| Crystal | Case | Method | Remark | Segregation energy from its most stable site in bulk W (negative if bound) [eV] |
|---|---|---|---|---|
| O solute occupying an interstitial site at a Σ75 (3 -4 0)/(2 -11 10) asymmetric boundary in bcc W, θ = 52.2° | site at rank 3 of 117 in descending stability according to a machine-learned interatomic potential, solute atoms per area 0.66 nm⁻² | DFT (PBEsol) | not checked against measurements | -3.18 |